Calculated properties

PBEsol gives AsIn5NP3 (Imm2, orthorhombic) a lowest zone-centre optic mode frequency (negative when imaginary) of 43.52 cm^-1.
PBE gives ClCuGaP (R3m, rhombohedral) a lowest zone-centre optic mode frequency (negative when imaginary) of 36.64 cm^-1.